amorphous Zn13.9Ge10.7In10.3Si4.8O60.3
functional: r2SCAN
remark: a learned potential made the glass
zero-frequency dielectric constant: 11.0

amorphous Zn28.9Si6.7Al5.8Ga3.1O55.6
functional: r2SCAN
remark: a learned potential made the glass
zero-frequency dielectric constant: 10.3

amorphous Si29.8Ca5.3O64.9
functional: r2SCAN
remark: a learned potential made the glass
zero-frequency dielectric constant: 5.21

amorphous GeSiS (atomic ratio Ge:Si:S = 48:16:36)
functional: r2SCAN+rVV10
remark: a learned potential made the glass
density: 3.585 g/cm3
E: 49.9 GPa
average number of nearest neighbors per atom: 3.27
average bond length: 2.351 Å
formation energy relative to the pure elements: -0.154 eV atom⁻¹